compound	symmetry	functional	result
GaRb2CsAs2	Ibam, No. 72	r²SCAN+rVV10	per-atom electron population of the occupied Ga(4p) states 1.9; per-atom electron population of the occupied As(4s) states 1.6; normalized first moment of the occupied As 4s projected density of states about the VBM -9.50 eV; per-atom electron population of the occupied As(4p) states 4.3; normalized first moment of the occupied As 4p projected density of states about the VBM -1.28 eV
GaCr3	Fm-3m, No. 225	r²SCAN	per-atom electron population of the occupied Cr(3d) states 5.0; occupied Cr 3d band center relative to the Fermi level -2.34 eV; per-atom electron population of the occupied Ga(4s) states 1.2; occupied Ga 4s band center relative to the Fermi level -7.44 eV; per-atom electron population of the occupied Ga(4p) states 2.6; occupied Ga 4p band center relative to the Fermi level -3.45 eV
Ba4Ir3NbO12	R-3m	r²SCAN	per-atom electron population of the occupied Ba(5p) states 5.9; normalized first moment of the occupied Ba 5p projected density of states about the VBM -12.30 eV; per-atom electron population of the occupied Ir(5d) states 6.8; normalized first moment of the occupied Ir 5d projected density of states about the VBM -3.79 eV; per-atom electron population of the occupied Nb(4d) states 2.6; normalized first moment of the occupied Nb 4d projected density of states about the VBM -5.26 eV
Sc2CoCu2	I4/mmm	r²SCAN	per-atom electron population of the occupied Sc(3d) states 2.0; occupied Sc 3d band center relative to the Fermi level -1.89 eV; per-atom electron population of the occupied Co(3d) states 7.9; occupied Co 3d band center relative to the Fermi level -1.89 eV; per-atom electron population of the occupied Cu(3d) states 9.7; occupied Cu 3d band center relative to the Fermi level -3.15 eV
Mg2NbIr5B2	P4/mbm	r²SCAN	per-atom electron population of the occupied Nb(4d) states 4.2; occupied Nb 4d band center relative to the Fermi level -3.65 eV; per-atom electron population of the occupied Ir(5d) states 8.0; occupied Ir 5d band center relative to the Fermi level -3.61 eV; per-atom electron population of the occupied B(2p) states 2.7; occupied B 2p band center relative to the Fermi level -5.54 eV
InSr2Ge	Amm2, No. 38	r²SCAN	per-atom electron population of the occupied Ge(4p) states 3.7; occupied Ge 4p band center relative to the Fermi level -1.51 eV
Sn2In3Ag4	C2/m, No. 12	r²SCAN	per-atom electron population of the occupied Sn(5s) states 1.6; occupied Sn 5s band center relative to the Fermi level -7.02 eV; per-atom electron population of the occupied Sn(5p) states 2.7; occupied Sn 5p band center relative to the Fermi level -3.03 eV
Ga3Zr2Hf4N3	C2/c, No. 15	r²SCAN	per-atom electron population of the occupied Ga(4p) states 2.2; occupied Ga 4p band center relative to the Fermi level -2.75 eV; per-atom electron population of the occupied N(2p) states 4.0; occupied N 2p band center relative to the Fermi level -5.73 eV